Computed values

- rhombohedral Pb3Mg2S5 (R-3m): MACE-MPA-0 (machine-learned potential) bulk modulus 56 GPa
- rhombohedral As2S2Se (R3m): HSE06+D3(BJ) calculated band gap 1.01 eV [observed: As2S2Se (amorphous): optical gap = 2.1 eV]